{"formula": "LaLuN2", "sg": "P4/mmm", "xc": "PET-OMat-S (machine-learned potential)", "formation enthalpy [eV/atom]": -1.5}
{"formula": "La2Se2HF", "sg": "P-6m2", "xc": "BLYP", "K_0 [GPa]": 66}
{"formula": "NiAgCu3", "sg": "Cm", "xc": "MACE-MPA-0 (machine-learned potential)", "wavenumber of the lowest-lying optical phonon at the Brillouin zone centre (negative if imaginary) [cm⁻¹]": 99.12}
{"formula": "LaPtGaN", "sg": "P4/nmm", "case": "+2.4% uniaxial strain parallel to [100]", "xc": "HSE06 hybrid DFT", "theoretical bandgap [eV]": 0.0}